B2 YZn in Pm3̄m by PBEsol with the coupling to phonons → electronic specific heat coefficient γ 12.24 mJ/(mol K²)
MgGa in Cmcm by GGA-PBEsol → ω_log 12.8 meV, intrinsic London penetration depth 35 nm, intrinsic coherence length ξ_0 3502 nm, twice the first moment of the Eliashberg function α²F(ω) 126 meV²
LiMgSn₄ in I4/mcm by r²SCAN → formation energy -0.03 eV/atom
MgNi₃Si₇ in R3̄c by GGA-PBEsol → atomic volume 13.2 Å³/atom
SbSeI in Pnma, gap: HSE06, wavelength: 589, thickness: 100 by PBE+D3 → calculated Kane energy at the minimum direct band gap 0.80 eV
Li2CuSi2 in I41/amd by r²SCAN → electron-phonon resistivity at 300 K along the direction of highest conductivity 10.25 μΩ·cm, ratio of the resistivity along the least conductive direction to that along the most conductive 1.52, ρ_ph(77 K) from Ziman's formula with r2SCAN 0.94 μΩ·cm, r2SCAN relative temperature coefficient of the electron-phonon resistivity, d(ln ρ)/dT, at 300 K 0.42 % per K, τ_Drude (300 K, r2SCAN) 16.2 fs, ħω_p (r²SCAN) 5.11 eV
CuInGeS₄ in I4̄ by r²SCAN+rVV10 → total magnetic moment per atom 0.00 Bohr magnetons per atom
PdZr3S6 in P31m by r²SCAN, under hydrostatic pressure → bulk modulus under hydrostatic pressure 50 GPa